Computed values

When VSi₂ (F222, #22) (spin-orbit: if heavy) is calculated with DFT (r2SCAN), the ω_ln is 32.5 meV and the r2SCAN λ⟨ω²⟩ with spin-orbit correction where applied is 346 meV².

We ran DFT (PBEsol) on rock-salt ScS and found that its ω_ln is 18.3 meV, its London penetration depth λ_L in the clean limit is 38 nm, its clean-limit coherence length is 107 nm, its Fermi-surface variation of the superconducting energy gap Δ is 57 % and its λ⟨ω²⟩ is 326 meV².

When RbTcN2 (Cmce) (spin-orbit: if heavy) is calculated with DFT (r2SCAN), the ω_ln is 24.8 meV and the r2SCAN λ⟨ω²⟩ with spin-orbit correction where applied is 481 meV².

We ran DFT (r2SCAN) on Ti4SiC3 (R-3m) and found that its ω_ln is 30.1 meV and its λ⟨ω²⟩ (r2SCAN) is 375 meV².

We ran DFT (r2SCAN) on LiScTiB₆ (P6mm, #183) and found that its ω_ln is 50.5 meV, its clean-limit London penetration depth (r2SCAN) is 57 nm, its r2SCAN superconducting coherence length in the clean limit is 110 nm, its r2SCAN superconducting gap anisotropy on the Fermi surface is 269 % and its λ⟨ω²⟩ (r2SCAN) is 1874 meV².

When Nb5C4N (C2/m) is calculated with DFT (PBEsol), the ω_ln is 26.4 meV, the London penetration depth λ_L in the clean limit is 43 nm, the clean-limit coherence length is 28 nm, the Fermi-surface variation of the superconducting energy gap Δ is 25 % and the λ⟨ω²⟩ is 1344 meV².

We ran DFT (PBEsol) on CaAl₃ (R3̄m, #166) and found that its ω_ln is 19.1 meV, its London penetration depth λ_L in the clean limit is 56 nm, its clean-limit coherence length is 520 nm, its Fermi-surface variation of the superconducting energy gap Δ is 39 % and its λ⟨ω²⟩ is 264 meV².

When Ti₄SiN₃ (P6₃/mmc, #194) is calculated with DFT (PBEsol), the ω_ln is 34.5 meV, the London penetration depth λ_L in the clean limit is 57 nm, the clean-limit coherence length is 105 nm, the Fermi-surface variation of the superconducting energy gap Δ is 49 % and the λ⟨ω²⟩ is 1001 meV².